Calculated properties

Calculations on TaMoCo3Ni3 intermetallic (Amm2) with PET-OMat-S (machine-learned potential) yield a Hill shear modulus of 105.6 GPa, an isotropic Young's modulus in the Voigt–Reuss–Hill (VRH) scheme of 274.5 GPa, a Poisson's ratio (Hill) of 0.300, a polycrystalline P-wave velocity of 5.787 km/s, a polycrystalline shear wave velocity of 3.096 km/s and a Debye temperature from elastic constants of 451.4 K.
With SevenNet-0 (machine-learned potential), we obtain for NiNb2O6 (nickel niobium oxide) (Cmmm) (remark: not the ground state) a Hill shear modulus of 63.69 GPa, an isotropic Young's modulus in the Voigt–Reuss–Hill (VRH) scheme of 169.6 GPa, a Poisson's ratio (Hill) of 0.331, a polycrystalline P-wave velocity of 6.906 km/s, a polycrystalline shear wave velocity of 3.468 km/s and a Debye temperature from elastic constants of 507.8 K.
With PET-OMAD-S (machine-learned potential), we obtain for Au2InBi3 intermetallic (P4/mmm) a Hill shear modulus of 8.22 GPa, an isotropic Young's modulus in the Voigt–Reuss–Hill (VRH) scheme of 23.67 GPa, an elastic stiffness constant C11 of 74.66 GPa, an elastic stiffness constant C12 of 60.16 GPa, an elastic stiffness constant C13 of 62.92 GPa and an elastic stiffness constant C33 of 74.08 GPa.
With PET-OMat-S (machine-learned potential), we obtain for Sr2CoAl (R3m) a Hill shear modulus of 7.37 GPa, an isotropic Young's modulus in the Voigt–Reuss–Hill (VRH) scheme of 20.47 GPa, an elastic stiffness constant C11 of 50.86 GPa, an elastic stiffness constant C12 of 26.19 GPa, an elastic stiffness constant C13 of 16.72 GPa and an elastic stiffness constant C33 of 53.61 GPa.